K3P (space group P63/mmc); G₀W₀@r²SCAN; theoretical lowest direct G₀W₀ quasiparticle gap including SOC 1.16 eV; theoretical Eg,dir − Eg (G0W0+SOC) 0.06 eV
Sr2LuTaO6 (space group R-3); G₀W₀@r²SCAN (with r²SCAN's spin-orbit coupling added); theoretical lowest direct G₀W₀ quasiparticle gap including SOC 5.70 eV; theoretical Eg,dir − Eg (G0W0+SOC) 0.22 eV